First-principles data

Compound; Symmetry; Theory; Result
MnCuCs2Cl6; I4/mmm, #139; GGA-PBEsol; "shear modulus (Hill average) 11.76 GPa; Young's modulus (Hill average) 28.37 GPa; elastic constant C11 27.99 GPa; elastic constant C12 5.54 GPa; elastic constant C13 9.70 GPa; elastic constant C33 44.19 GPa"
Sn2Sr4Sb3P; Cm, #8; PET-OMat-S (machine-learned potential); "shear modulus (Hill average) 12.11 GPa; Young's modulus (Hill average) 32.05 GPa; highest zone-centre vibration of the computed cell 217.2 cm⁻¹; energy of mixing from Sr2SnSb2 and Sr2SnP2 in the Cmc21 structure 23.86 meV/atom; Poisson's ratio (Hill average) 0.323; longitudinal speed of sound in a polycrystal 3.106 km/s"
Al12NbTi3; Im-3m, #229; MACE-MPA-0 (machine-learned potential); "shear modulus (Hill average) 61.40 GPa; Young's modulus (Hill average) 157.0 GPa; highest zone-centre vibration of the computed cell 363.3 cm⁻¹; energy of mixing from TiAl3 and NbAl3 in the Pm-3m structure -7.213 meV/atom; Poisson's ratio (Hill average) 0.279; longitudinal speed of sound in a polycrystal 7.325 km/s"
Ga3AlSi2O10; Cm, #8; GGA-PBEsol; "shear modulus (Hill average) 91.40 GPa; Young's modulus (Hill average) 240.1 GPa; highest zone-centre vibration of the computed cell 928.6 cm⁻¹; energy of mixing from Al2SiO5 and Ga2SiO5 in the Cmcm structure 4.322 meV/atom; Poisson's ratio (Hill average) 0.314; longitudinal speed of sound in a polycrystal 8.421 km/s"
ZnMg6O7; I4/mmm, #139; GGA-PBEsol; "shear modulus (Hill average) 117.4 GPa; Young's modulus (Hill average) 284.5 GPa; elastic constant C11 332.0 GPa; elastic constant C12 59.64 GPa"
InY4S3; I4/mmm, #139; PET-MAD-S 1.6 (machine-learned potential); "shear modulus (Hill average) 24.75 GPa; Young's modulus (Hill average) 66.02 GPa; elastic constant C11 160.2 GPa; elastic constant C12 17.20 GPa; elastic constant C13 16.04 GPa; elastic constant C33 177.0 GPa"
Tl2ScRbCl6; R3, #146; GGA-PBEsol; "shear modulus (Hill average) 4.27 GPa; Young's modulus (Hill average) 11.81 GPa; elastic constant C11 28.30 GPa; elastic constant C12 21.35 GPa"
CoZrTiSi2; F222, #22; SevenNet-l3i5 (machine-learned potential); "shear modulus (Hill average) 50.39 GPa; Young's modulus (Hill average) 135.7 GPa; Poisson's ratio (Hill average) 0.346; longitudinal speed of sound in a polycrystal 6.231 km/s; transverse speed of sound in a polycrystal 3.022 km/s; elastic Debye temperature 407.3 K"